polar orthorhombic (Pca21) ZrO2 with Ca on 3.12% of the cation sites and Ta on 6.25% of the cation sites, stress-free, one quasi-random Zr29Ta2CaO64 cell; r2SCAN+rVV10; density (ρ): 6.242 g/cm³; effective polar optical phonon frequency: 304 cm-1
solid Al(C11H24N3)3 (C11H24N3 has SMILES CCN(CC)C(=NC(C)C)[N-]C(C)C), molecular solid in C2/c, primitive cell of 2 formula units, assumed to pack like the corresponding indium compound; rev-vdW-DF2; mass per unit volume: 1.086 g/cm³; lattice repeat distance along the unique axis: 12.061 Å